KHC3O2 (P21/c) by r2SCAN meta-GGA => band-gap shift per unit pressure -1.2 meV/GPa, computed volume deformation potential of the band gap a_V 0.02 eV, computed logarithmic volume derivative of the minimum direct bandgap 0.07 eV, modulus of hydrostatic compression 20.4 GPa
CoTi3Sn2P6O24 (P1, No. 1) by r²SCAN+U => band-gap shift per unit pressure 41.2 meV/GPa, computed volume deformation potential of the band gap a_V -2.04 eV, computed logarithmic volume derivative of the minimum direct bandgap -2.13 eV, d ln M/d ln V 0.00, modulus of hydrostatic compression 49.4 GPa
LiLa(CN2)2 (P21/m) by r2SCAN meta-GGA => band-gap shift per unit pressure 10.4 meV/GPa, computed volume deformation potential of the band gap a_V -0.85 eV, modulus of hydrostatic compression 81.4 GPa
W3Gd2O12 (C2/c, No. 15) by r2SCAN meta-GGA => band-gap shift per unit pressure 15.2 meV/GPa, computed volume deformation potential of the band gap a_V -1.15 eV, computed logarithmic volume derivative of the minimum direct bandgap -0.85 eV, d ln M/d ln V 0.01, modulus of hydrostatic compression 75.6 GPa